## monoclinic In5Ga3Te2Se4S2 (Pm)
PET-MAD-S 1.6+D3(BJ) (machine-learned potential) results
bulk modulus K: 29 GPa